Computed values

Formula; Space group; System; Method; Intragrain lattice thermal conductivity along a for a grain size of 100 nm [W/m-K]; Lattice thermal conductivity along the b axis within a single 100 nm grain [W/m-K]; Intragranular κ_lat along the c axis (grain size 100 nm) [W/m-K]
orthorhombic Ba3In2P4; Pnnm; at 600 K; r2SCAN+rVV10; 0.83; 0.91; 1.6